1. ordered Sn0.5Ge0.4375Si0.0625 (P3m1, No. 156), +1% equibiaxial strain in (11-20): DFT-PBEsol mean density of states in a window of roughly ±0.4 eV centred on EF 0.165 states/eV per atom, ΔE vs. the undeformed cell 1.520 meV/atom, average in-plane stress (σxx + σyy)/2 (tensile > 0) 0.950 GPa
2. Ga6Os6Mn (Immm, No. 71): DFT-PBEsol (remark: doubtful: it relaxed to a cell whose proportions differ from the given one's by over 8%) mean density of states in a window of roughly ±0.4 eV centred on EF 0.873 states/eV per atom, spin polarization around the Fermi energy -1.71 %, maximum site-projected spin moment 3.888 μB
3. Bi2FeO6 (Pnnm, No. 58): DFT-PBEsol mean density of states in a window of roughly ±0.4 eV centred on EF 0.350 states/eV per atom, spin polarization around the Fermi energy -19.80 %, maximum site-projected spin moment 1.771 μB
4. Pt2VTa5 (P-4m2, No. 115), opposite spins on successive (001) layers: TM mean density of states in a window of roughly ±0.4 eV centred on EF 1.010 states/eV per atom, maximum site-projected spin moment 0.479 μB
5. NiNbGe (Pnma, No. 62), +1% equibiaxial strain in (001): DFT-r2SCAN mean density of states in a window of roughly ±0.4 eV centred on EF 0.583 states/eV per atom, ΔE vs. the undeformed cell 2.815 meV/atom, average in-plane stress (σxx + σyy)/2 (tensile > 0) 3.284 GPa
6. Sn2Cu5S7 (C2): v2-sregTM mean density of states in a window of roughly ±0.4 eV centred on EF 0.388 states/eV per atom
7. SbNi8CuSn2 (P3m1, No. 156): DFT-HSE06 mean density of states in a window of roughly ±0.4 eV centred on EF 0.417 states/eV per atom
8. Al3Ru4Nb (Cmmm, No. 65): DFT-r2SCAN (remark: doubtful) mean density of states in a window of roughly ±0.4 eV centred on EF 0.499 states/eV per atom